Simulation summary

r²SCAN with HSE06 band edges gives a lead-for-bismuth substitution (Pb(Bi)) in α-bismuth(III) arsenate (in the growth that favours it most) (remark: further charges may be stable) a formation energy at the VBM for charge state -1 of 2.61 eV.
r2SCAN gives a VMgO3(010) slab (space group Cmcm, #63) (terminated by O over MgV) a height of occupied surface states above the valence-band maximum (VBM) of 0.34 eV and a mean of the two principal surface stresses (tension positive) of -1.1 N/m.
HSE06 predicts that a Bi2SrO4(60-1) slab (space group C2/m, #12) (terminated by Bi over O (out of 4 O), half a plane of O, Bi, Sr, Bi, half a plane of O, 3 O (out of 4 O), Bi and Sr, from the bulk band edges) has an electron affinity (EA) of 1.80 eV.
r2SCAN predicts that the (101) surface of CaCo2Ge2 (space group I4/mmm) (ending in half a plane of Ca over Co) has an outward displacement of the outermost Ca atoms relative to the slab centre of -0.17 Å.
RPA+ on HSE06's orbitals predicts that Na migration by the interstitial mechanism in InGaZnO4 (ordered crystalline, charge +1) (remark: this method missed its lab check) has a [0 1 0] migration barrier of 0.78 eV.
r2SCAN gives HfBa4O6 (space group R-3c, #167) a formation energy relative to the convex hull of 58 meV/atom, an atomization energy per atom of 5.99 eV atom⁻¹, a ρ_calc of 6.80 g/cm^3 and a ΔE_f with SOC of -3.123 eV atom⁻¹.
r²SCAN+rVV10 gives a BiTl3Cl6(101) slab (space group P4_2/m, #84) (terminated by half a plane of Tl over Cl and Tl, from the bulk band edges) an electron affinity (EA) of 3.34 eV.
r²SCAN+rVV10 with HSE06 band edges gives F on S's site in BiInTeS2 (space group P21/m) (site 2e at 0.9 0.25 0.57, in the growth that favours it most) a formation energy at the VBM for charge state +1 of -0.89 eV and a formation energy at the VBM for charge state -1 of 1.93 eV.